[PBEsol ΔSCF on r2SCAN+rVV10 geometries] bare Al(111), C atom (bonded to 2 H and C, and to Al of the surface; one of 2 alike) of intact adsorbed C2H4, coverage 0.91 per nm² (remark: not checked against measurements): core-level C 1s binding-energy shift (relative to C bonded to 2 H and C in gaseous C2H4, after adding the adsorbate-free surface's work function) = -3.59 eV
[HSE06 ΔSCF on r2SCAN+rVV10 geometries] Si(111) surface with each topmost Si atom capped by one CH3, C atom (in C2H4; bonded to 2 H and C, and to Si of the surface) of reacted C2H4 (turned into C3H7 (with CH3 from the slab, on Si)), coverage 0.87 per nm² (remark: not checked against measurements; other products may be lower): core-level C 1s binding-energy shift (relative to C bonded to 2 H and C in gaseous C2H4) = -2.81 eV
[HSE06 ΔSCF on r2SCAN+rVV10 geometries] surface-fluorinated (-111)-oriented monoclinic HfO2 (fluorine areal density 18.3 nm⁻²), C atom (bonded to 3 F and C) of intact adsorbed CF3COOH, coverage 0.76 per nm² (remark: not checked against measurements; the surface is metastable, as it has a lower form; a bond of the surface opens): core-level C 1s binding-energy shift (relative to C bonded to 3 F and C in gaseous CF3COOH) = -0.05 eV
[r2SCAN ΔSCF on r2SCAN+rVV10 geometries] (0001) surface of β-Si3N4 with NH2 and NH coverages of 6.0 and 6.0 nm⁻², C atom (in a molecule with no bond to the surface; bonded to 2 H, C and Si) of intact adsorbed (3-aminopropyl)triethoxysilane, coverage 0.67 per nm² (remark: not checked against measurements): core-level C 1s binding-energy shift (relative to C bonded to 2 H, C and Si in gaseous APTES) = -0.68 eV, initial-state part of the C 1s shift (relative to C bonded to 2 H, C and Si in gaseous APTES) = 0.15 eV, final-state (screening) part of the C 1s shift (relative to C bonded to 2 H, C and Si in gaseous APTES) = -0.83 eV
[PBEsol ΔSCF on r2SCAN geometries] α-Al2O3 (R-3c), C on O's site next to interstitial Cu, charge -1, atom: C with 4 Al at 1.86 to 1.95 Å and 1 Cu at 1.89 Å, part of the defect (remark: such values missed their lab check; less sure, as charge may have moved towards the hole): core-level C 1s binding-energy shift (relative to C on Al's site at charge +1) = -11.90 eV
[PBEsol ΔSCF on r2SCAN+rVV10 geometries] (0001)-oriented wurtzite-phase ZnO, surface-hydroxylated to 5.6 bridging OH groups/nm², C atom (bonded to H, 2 C and Hf) of intact adsorbed HfCp(NMe2)3, coverage 0.92 per nm² (remark: not checked against measurements; the slab has an unscreened polarization field; partly dissociated, with a bond stretched by over 18%; a bond of the surface opens): core-level C 1s binding-energy shift (relative to C bonded to H, 2 C and Hf in gaseous HfCp(NMe2)3) = -3.48 eV
[PBEsol ΔSCF on r2SCAN+rVV10 geometries] Ru(0001) with 1 ML of H in fcc sites, C atom (in a molecule with no bond to the surface; bonded to N and 2 C; C-N 1.36 Å, C-C 1.40 to 1.41 Å) of intact adsorbed benzotriazole, coverage 0.99 per nm² (remark: not checked against measurements; a charge-transfer final state, so the main line may lie higher): core-level C 1s binding-energy shift (relative to C bonded to N and 2 C in gaseous benzotriazole, 1.36, 1.39 and 1.41 Å from its heavy neighbours, after adding the adsorbate-free surface's work function) = -1.23 eV
[PBEsol ΔSCF on r2SCAN+rVV10 geometries] OH/H2O-terminated GaN(0001) (3:1, one adsorbate on each top Ga atom), C atom (in C2H5Zn; bonded to 2 H, C and Zn) of the adsorbed product of the step O-H* + ZnEt2 → O-ZnEt* + C2H6, coverage 0.95 per nm² (remark: not checked against measurements; the slab has an unscreened polarization field; the surface is metastable, as it has a lower form; the product may have lower forms): core-level C 1s binding-energy shift (relative to C bonded to 2 H, C and Zn in gaseous ZnEt2) = -1.47 eV